Calculated properties

formula  functional  remark  result
cubic CuAu$_{3}$ (111)/orthorhombic BaPdS$_{2}$ (110) interface  r²SCAN+rVV10  this method failed a lab check: work of separation  work of separation 0.72 J m⁻²
monolayer ZrNCl/In (101)  r²SCAN+rVV10 with HSE06 band edges  this method failed a lab check: a barrier's change between two contacts, against spectra  electron injection barrier 0.152 eV; hole injection barrier 2.73 eV
2D heterostructure HfNI/WTeS  r²SCAN+rVV10 with HSE06 band edges  -  ΔE$_{c}$ (HfNI relative to WTeS) 0.501 eV
Ni (001) on a spinel-type ZnAl$_{2}$O$_{4}$ (001) substrate  r²SCAN+rVV10 with HSE06 band edges  -  electron injection barrier 2.67 eV
film of Y$_{3}$Si$_{5}$ on Si (111), with As segregated at the interface  r²SCAN with HSE06 band edges  this method failed its lab check  electron injection barrier 0.15 eV; hole injection barrier 0.97 eV
Pm-3m ThTe(100) on Pca21 CoAsS(010)  r²SCAN+rVV10  this method failed a lab check: work of separation  work of separation 3.46 J m⁻²
orthorhombic InGaN$_{2}$ (010) [wurtzite (10-10)]/rhombohedral MnTiO$_{3}$ (01$\bar{1}$2) heterointerface  r²SCAN+rVV10 with HSE06 band edges  -  ΔE$_{v}$ (InGaN$_{2}$ relative to MnTiO$_{3}$) -0.22 eV; ΔE$_{c}$ (InGaN$_{2}$ relative to MnTiO$_{3}$) -1.99 eV
P63/mmc PtSb(10-10) on P63mc AlN(11-20)  r²SCAN+rVV10  -  shortest interfacial contact distance 2.23 Å; interface dipole barrier 0.29 eV